Within r²SCAN, Au3Sn2Bi [P21/m] is found to have a resistivity–mean free path product along the worst axis of 13.7 ×10⁻¹⁶ Ω m².

La2Pd3Al4Ge [P-4m2] was studied in r²SCAN, where its resistivity–mean free path product along the worst axis equals 46.2 ×10⁻¹⁶ Ω m².